First-principles data

Q: What does GLLB-SC give for CsRbSnF6 [P3m1] (under biaxial strain of +2% in the (10-10) plane)?
A: The electron effective mass is 0.96 mₑ.

Task: estimate the DFT (PBE) result for Cu6InSn [P4/mmm] (under biaxial strain of -1% in the (001) plane).
Answer: unit-cell parameter a 3.831 Å, c lattice constant 7.852 Å, mass density 8.861 g cm⁻³, avg. NN distance r_NN 2.709 Å, shortest Sn–neighbor distance in the first coordination shell 2.709 Å and first-shell Sn bond distance (max.) 2.739 Å

Task: estimate the HSE03 result for ZrSi3C4 [P3m1].
Answer: calculated E_g^dir 1.420 eV

Q: What does DFT (PBEsol) give for cubic LiRhO2?
A: The calculated band-gap energy is 1.3 eV.

Task: estimate the DFT (PBEsol) result for LaScMn2O6 [P-3m1] (on the lattice of LuScMn2O6).
Answer: magnetic moment per atom 0.8 μB/atom

Task: estimate the PET-MAD-S 1.6 (machine-learned potential) result for ZnCd2F2Br4 [P4/mmm].
Answer: G_Hill 11.05 GPa, Hill-averaged Young's modulus 29.88 GPa, ω_max(Γ) of the simulation cell 563.0 cm⁻¹, E − E(I4/mmm ordering) -28.63 meV/atom and Poisson's ratio (Hill) 0.352

Q: What does r2SCAN meta-GGA give for ordered MgSn0.5Si0.5O3 [R3]?
A: The bulk modulus B is 176 GPa.

Task: estimate the DFT (PBEsol) result for MgInGaO4 [R3m] (in the CdInGaO4 lattice) (remark: without LO-TO splitting).
Answer: ω_max(Γ) 550 cm⁻¹

Q: What does DFT (PBEsol) give for ordered Mg0.125Zn0.875O [Pm]?
A: The electron effective mass is 0.17 mₑ.

Q: What does PBE+D3(BJ) give for a 2D form of CdO (-2.4% equibiaxial in-plane strain)?
A: The electron affinity (EA) is 3.5 eV.

Task: estimate the WC result for ZrTi2VSi8 [Pmm2] (remark: doubtful: it includes the strain energy of another functional's geometry).
Answer: heat of formation -0.6 eV per atom

Task: estimate the DFT-LDA result for Mg2AgCd [Fm-3m] (-2% axial strain in the [111] direction).
Answer: mean density of states in a window of roughly ±0.2 eV centred on E_F 0.260 states/eV per atom, mean Fermi velocity ⟨v_F⟩ 12.94 10⁵ m/s, strain-induced change in total energy 3.587 meV/atom and axial stress under uniaxial loading (tensile positive) -3.274 GPa